Simulation summary

r2SCAN+rVV10 run on Au adatom on a free-standing 1H-MoS2 monolayer with a single top-side S vacancy, biaxially stretched by 2%, where it lands from below finished: Au Bader charge = 0.10 e, Au magnetic moment (Hirshfeld) = 0.03 μ_B, M_tot = 1 μ_B, closest Au–S distance = 2.24 Å
r2SCAN+rVV10 run on one Au atom on free-standing pristine monolayer 1H-WSe2, where it lands finished: Au Bader charge = -0.10 e, Au magnetic moment (Hirshfeld) = 0.57 μ_B, M_tot = 1 μ_B, closest Au–Se distance = 2.82 Å